DFT results

Q: What does ωB97M-V/SMD//B3LYP-D4 give for the aqueous cleavage of the Si-O bond of Si(OH)3-OSiH3 (a cluster model of SiO2) by H3PO4 (no further explicit waters, etchant at 1 mol/L, associative path) (remark: this method missed its lab check; in ωB97M-V/SMD it lies below a neighboring minimum, so is no barrier from that side)?
A: The ΔG‡(TS2) with respect to the separated reactants for Si–O bond scission at 25 °C is 56.3 kJ/mol.

Q: What does LAK on r2SCAN geometries give for an O atom (bonded to 2 Ga and 1 Zn; 3.57 Å from the defect) at an O vacancy (charge +2; the missing O was bonded to 3 Ga; nearest metals Ga at 1.9 Å, Ga at 1.9 Å, Ga at 2.1 Å, Ga at 3.2 Å and Zn at 3.5 Å) in amorphous Ga-Zn oxide (Ga:Zn = 2:1) (remark: such values missed their lab check; a learned potential made the glass; includes a lasting rearrangement of the glass)?
A: The oxygen-17 quadrupolar coupling C_Q is 4.69 MHz.

Q: What does HSE06 on r2SCAN geometries give for an O atom (bonded to 2 In and 2 Zn; 3.07 Å from the defect) at interstitial H (charge +1; as a hydroxyl; nearest metals Ga at 2.6 Å, Zn at 2.6 Å, In at 2.7 Å, In at 2.7 Å and In at 2.7 Å) in amorphous phase of In-Ga-Zn-O with 2:3:1 cation stoichiometry (remark: such values missed their lab check; a learned potential made the glass; the structure isn't a minimum in HSE06; includes a lasting rearrangement of the glass)?
A: The oxygen-17 quadrupolar coupling C_Q is 3.21 MHz.

Task: estimate the PBEsol result for a lone Fe adatom on stepped Rh(111) at the B step (triangular microfacet).
Answer: closest Rh contact distance at the base of the step 2.40 Å, qB at the foot of the step 0.52 e and size of the Hirshfeld local spin moment at the step foot 3.28 Bohr magnetons

Q: What does RPBE + harmonic transition-state theory on rescaled r2SCAN geometries and vibrations give for N migration by the interstitial mechanism in TaSi2 (P6222) (in the fastest direction, within the (001) plane, under 1 bar each of NH3 and H2, as if the solution stayed dilute and no compound formed) (remark: not checked against measurements; a lower path may have been missed)?
A: The common logarithm of the permeability coefficient in atoms per metre per second at 100 °C is -22.5, the common logarithm of the permeability coefficient in atoms per metre per second at 400 °C is -2.1 and the common logarithm of the permeability coefficient in atoms per metre per second at 800 °C is 7.6.

Task: estimate the r2SCAN ΔSCF on r2SCAN+rVV10 geometries result for a C atom (bonded to 2 H and 2 C) of intact adsorbed CpH on bare NiSi (010) substrate (Pnma axes, b < a, c) (adsorbate coverage of 0.89 per nm²) (remark: its lab check passed, but had no case like this; the thin slab distorts; the surface is metastable, as it has a lower form).
Answer: EB(C 1s) (EF = 0, calibrated to one experimental line) 284.46 eV

Q: What does r²SCAN give for a Si vacancy near the interface of nitrided SiO2 on Si0.75Ge0.25(110) strained to Si (d_int = 2.7 Å in Si0.75Ge0.25 (interface #1), 1NN shell: 2 Ge, 2 Si) (remark: one site in one model; shallow levels aren't counted; a nearby site is lower; a lower state of another sort isn't counted; the defect moves or rebonds away from this site; includes a wider rearrangement of the stack; its rebonding leaves an atom further out short of a bond)?
A: The preferred charge state in the p-type limit (Fermi level at the Si0.75Ge0.25 VBM) is 0.00 e and the stable charge state for the Fermi level at the Si0.75Ge0.25 conduction band minimum is -1 e.

Q: What does DD-PBE0 on HSE06 geometries give for the B–Si complex (B(Al)–Si(Al)) in wurtzite aluminum nitride (P63mc, no. 186) (charge 0, spin 1/2, about C1 symmetry, nucleus: Al with 4 N at 1.88 to 1.95 Å, 3.21 Å from the atom with the most spin) (remark: the isotropic part lacks core polarization)?
A: The isotropic hyperfine parameter a for ²⁷Al is 88.5 MHz and the b(²⁷Al) = (A∥ − A_iso)/2 is 3.15 MHz.

Q: What does r2SCAN+rVV10 give for the band of the twist of GeH2 bonded to two Ge (one mode per cell) at the reacting site after the step Ge2H6(g) → Ge2H5* + H* (at the two atoms of one dimer (bare Ge and bare Ge)) on clean Si(001)-2×1 (2.4 nm² cell) (remark: not checked against measurements; the product may have lower forms)?
A: The per-cell infrared absorption intensity for light polarized normal to the surface is 0.7 km/mol.

Task: estimate the r2SCAN+rVV10//rev-vdW-DF2 result for the reaction Ni(iPr-amd)2* → Ni(iPr-amd)* + iPr-amd* on Al/Ni-terminated NiAl(110) precovered with 3.0 C2H5 per nm² (1.64 nm² cell, iPr-amd: N,N'-diisopropylacetamidinate) (remark: the same calculation in rev-vdW-DF2 missed its lab check on clean surfaces' barriers; the surface itself rearranges; any barrier to entering the layer is left out; DFT didn't follow the whole path).
Answer: apparent activation energy relative to the gas-phase reactant -0.66 eV

Task: estimate the r2SCAN+rVV10 result for a single Pt atom adsorbed on the Au(111) surface at a biaxial tensile strain of 3%.
Answer: distance to the closest Au atom at the energetically most favorable site 2.57 Å, height above the topmost atom of the clean surface at the most stable adsorption site 1.64 Å, Bader charge at the lowest-energy site -0.16 e, adatom local spin magnetic moment, magnitude, by Hirshfeld analysis at the energetically most favorable site 0.00 Bohr magnetons and E_hcp − E_fcc 0.144 eV

Q: What does r²SCAN give for an O atom (bonded to 2 In and 1 Ga; 3.41 Å from the defect) at an O vacancy holding one H (charge +1; as H on metal; the missing O was bonded to 2 Ga; nearest metals Ga at 1.8 Å, Ga at 2.0 Å, Ga at 2.7 Å, In at 3.3 Å and In at 3.6 Å) in amorphous In-Ga oxide (In:Ga = 1:2) (remark: not checked against measurements; a learned potential made the glass; without the cell's charged background, about 0.2 eV higher per unit of positive charge; with the core hole its sign may differ)?
A: The O 1s BE shift (initial state only) vs. mean O BE of the defect-free film is 0.05 eV and the initial-state O 1s core-level shift (CLS) from the same atom's binding energy in the pristine structure is 0.02 eV.

Q: What does r2SCAN+rVV10 give for Pca2₁ ZrO2 with 3.12% Be on cation sites, compensated by vacancies on 1.56% of O sites ((001) film, -2% biaxial strain, Zr31BeO63 SQS cell, homogeneous polarization switching via Pbcm with O crossing the cation planes) (remark: this method missed its lab check; real films switch at far lower fields)?
A: The theoretical intrinsic coercivity from the steepest slope of the polarization-reversal path, forward is 20.4 MV/cm and the backward-switching intrinsic Ec, from the steepest gradient of the energy–polarization path is 14.8 MV/cm.

Q: What does r2SCAN+rVV10 give for a shorted capacitor of wurtzite Al0.67Sc0.33N (0001) between Ir(111) electrodes (8 cation planes thick, ordered alloy with zigzag chains of the rarer cation, fcc Ir strained to fit the film, abrupt single-domain model, polarized from bottom to top, with one N moved from the film's outermost layer into the electrode at the top interface, one per 55 Å², neutral cell, planes counted from the interface that the polarization points away from) (remark: not checked against measurements)?
A: The average atoms-in-molecules (AIM) charge per cation in cation layer 7 is 2.22 e and the average atoms-in-molecules (AIM) charge per cation in cation layer 8 is 2.10 e.

Task: estimate the r2SCAN on r2SCAN+rVV10 geometries result for Re-doped 2H-WSe2 (P63/mmc, 12.5% of W sites substituted, 2.0×10²¹ cm⁻³) (bulk van der Waals crystal, ordered neutral dopants, lattice fixed at undoped-host r2SCAN+rVV10 values, mm2 (C2v) site, without spin-orbit coupling) (remark: not checked against measurements; another form is close in energy, and other methods may prefer it; its carriers are neither clearly free nor bound).
Answer: calculated average position of the impurity-derived gap band with respect to the valence band top 0.99 eV, calculated bottom of the impurity band in the band gap, measured from the valence band maximum 0.56 eV, calculated upper edge of the in-gap impurity band relative to the VBM 1.44 eV, electron occupancy of the impurity band in the bandgap 50 %, degree of localisation on Re of the impurity band in the gap 35 % and contribution of the atoms neighboring Re to the in-gap impurity band 17 %

Task: estimate the r²SCAN result for an O atom (bonded to 3 In at 2.03 to 2.10 Å) in amorphous In-Ga-O with In:Ga = 1:1 (quenched structure 7, no defects) (remark: such values missed their lab check; a learned potential made the glass).
Answer: oxygen-17 quadrupolar coupling C_Q 4.65 MHz and electric-field-gradient (EFG) asymmetry η 0.61

Q: What does PBEsol give for diffusion of the pair of substitutional P and a vacancy on Si sites along the (103)[010] symmetric tilt grain boundary in C11b MoSi2 (remark: not checked against measurements)?
A: The energy barrier to migration along [010] is 1.70 eV, the energy barrier to migration along [-301] is 2.12 eV, the lowest-direction migration energy relative to bulk is 0.88 eV and the migration barrier in the easiest direction minus the bulk's, plus the segregation energy is -0.51 eV.

Q: What does HSE06 give for a Sc dopant on a Sn site in zinc orthostannate (P4122, no. 91) (remark: less sure for a partly filled d or f shell; the host's gap may be too narrow; not checked against measurements)?
A: The (-1/+1) CTL above the VBM is 0.91 eV and the (-1/+1) CTL below the CBM is 2.41 eV.

Task: estimate the ωB97M-V//ωB97X-D3(BJ) result for the gas-phase dissociation YCp2(SiH3)⁻ → YCp(SiH3) + Cp⁻ (remark: not checked against measurements).
Answer: ΔE of dissociation at 0 K 3.55 eV

Q: What does PBEsol give for indium atoms randomly occupying iridium lattice sites in iridium (Fm-3m, no. 225) (2.9 for every 100 atomic sites of the perfect crystal)?
A: The DOS at EF is 0.89 states/(eV atom).

Task: estimate the rev-vdW-DF2 result for the molybdenum film growth reaction Mo(C6H6)2(g) + 9 CH3OH(g) → Mo(s) + 9 CO(g) + 12 CH4(g) (remark: this method missed its lab check, putting depositions too far uphill).
Answer: electronic reaction energy ΔEr 0.01 eV, Gibbs reaction energy at 200 °C, all gases at 1 bar each -8.67 eV, Gibbs reaction energy at 300 °C, all gases at 1 bar each -10.22 eV and Gibbs reaction energy at 400 °C, all gases at 1 bar each -11.76 eV

Q: What does HSE06 give for the In–Mg complex (In(Ga)–Mg(Ga)) in wurtzite gallium nitride (P63mc, no. 186) (charge 0, spin 1/2, about C1 symmetry, nucleus: Ga with 4 N at 1.91 to 1.96 Å, 1.91 Å from the atom with the most spin, the 2nd highest in isotropic coupling's size of 3 such) (remark: may not be the lowest state of this charge; the cell is far too small for this state; sensitive to the k-mesh; the isotropic part lacks core polarization)?
A: The isotropic hf interaction constant a of ⁶⁹Ga is -38.3 MHz and the axial hyperfine coupling constant b of ⁶⁹Ga (with A∥ = a + 2b) is 1.00 MHz.

Task: estimate the PBEsol result for the band of the antisymmetric Mo-F stretch of F bonded to Mo (mixed with the motion of the slab's own bonds; 2 modes per cell) at the reacting site after the step N-H* + MoF6 → N-MoF5* + HF on (0001) surface of β-Si3N4 bearing 6.0 NH2 and 6.0 NH per square nanometer (A_cell = 1.5 nm²) (remark: not checked against measurements; other bonds also changed, which the equation doesn't show; the product may have lower forms; less sure, as it couples to atoms that were held).
Answer: per-cell infrared absorption intensity for light polarized normal to the surface 5.8 km/mol

Task: estimate the harmonic transition-state theory on RPBE//rev-vdW-DF2 result for SiH3Cl(ads) → SiH2Cl(ads) + H(ads) on C54 TiSi2(111) (Si termination, N(CH3)2 precoverage 3.7 nm⁻²) (lateral cell area: 1.36 nm²) (remark: any barrier to entering the layer is left out; no saddle, as the path falls straight to the products).
Answer: log10(reaction probability per collision from the gas) at 300 °C, site blocking by the layer ignored -13.0

Task: estimate the rev-vdW-DF2 result for an ordered monolayer of the phosphonic acid C6H2F5O3P (R-PO(OH)2 → RPO3H* + ½ H2, R = pentafluorophenyl) on bare Ta(110) surface (remark: not checked against measurements; a small difference, which magnifies errors).
Answer: ΔE_rxn per additional molecule for a coverage change from 3.26 to 3.72 nm⁻² (exothermic if negative) -1.2 eV and ΔE_rxn per additional molecule for a coverage change from 3.72 to 4.35 nm⁻² (exothermic if negative) -3.2 eV

Task: estimate the PBEsol with spin-orbit coupling result for an α-In2Se3-type monolayer of AlInSe3 (Se-Al-Se-In-Se from the bottom) (relaxed from a polar start, fourfold metal below and sixfold above) (remark: not checked against measurements; another form is lower than the polar one).
Answer: valence band edge Ev at the zone centre relative to the vacuum above the top surface -6.032 eV and conduction band edge at Γ with respect to the vacuum level above the slab -5.146 eV

Task: estimate the PBEsol result for cation-codoped polar orthorhombic HfO2 containing Ca (6.25% of cation sites) and Ta (12.5% of cation sites) (0 GPa, Hf26Ta4Ca2O64 quasirandom supercell, single configuration, single domain, 1-axis on the long axis, 3-axis on the polarization vector as defined from cubic fluorite) (remark: not checked against measurements).
Answer: elastic tensor component C11 349 GPa, elastic tensor component C22 382 GPa, elastic tensor component C33 379 GPa, elastic tensor component C23 130 GPa, elastic tensor component C13 116 GPa and elastic tensor component C12 138 GPa

Q: What does ωB97M-V//ωB97X-D3(BJ) give for the pre-reaction complex for the gas-phase abstraction reaction HfF4 + GeH3 → HfF3 + GeH3F (doublet state) (remark: not checked against measurements; strong spin-orbit coupling is left out)?
A: The enthalpy at 298 K with respect to the infinitely separated reactants is -10.2 kJ/mol.

Q: What does rev-vdW-DF2 give for chd adsorbed on Ru(0001) precovered with 1.3 dmpd per nm² (1.59 nm² cell, chd: 1,3-cyclohexadiene, dmpd: 2,4-dimethylpentadienyl)?
A: The shortest adsorbate-to-substrate C–Ru bond distance is 2.17 Å, the shortest adsorbate-to-substrate H–Ru bond distance is 1.95 Å, the largest C-C bond length inside the adsorbate is 1.53 Å and the intramolecular C–H bond length of the adsorbed species is 1.15 Å.

Task: estimate the DD-PBE0 on HSE06 geometries result for the Cl–Zn complex (Cl(O)–Zn(Ga)) in beta-gallium oxide (C2/m, no. 12) (charge +1, spin 1/2, on the Ga site with 4 O at a mean 1.84 Å and the O site with 3 Ga at a mean 1.91 Å, about C1 symmetry, nucleus: O with 2 Ga at 1.90 to 2.01 Å and 1 Zn at 1.93 Å, with the most spin).
Answer: isotropic ¹⁷O hyperfine constant A_iso -74.2 MHz, ¹⁷O dipolar hyperfine coupling T (A∥ = a_iso + 2T) -103 MHz, ¹⁷O quadrupolar coupling constant CQ -8.42 MHz and atomic spin population (Voronoi partitioning) 0.648 electrons

Task: estimate the rev-vdW-DF2 with HSE06 band edges result for a Gd dopant on a Ge site in argutite (germanium dioxide) (each chemical potential set to the energy per atom of the pure element) (remark: the guest's 4f shell is frozen; not checked against measurements).
Answer: formation energy (EF = Eg/2) -0.41 eV and most stable charge state with the Fermi level at midgap -1 e

Task: estimate the RPBE on rescaled rev-vdW-DF2 geometries result for the Al-terminated Al3Ta(110) slab with Sc substituted at one Al site 5.3 Å below the surface (remark: the same calculation in rev-vdW-DF2 missed its lab check on pure metals).
Answer: reaction energy ΔE for host + Sc(s) → Sc-substituted host + Al(s) 1.04 eV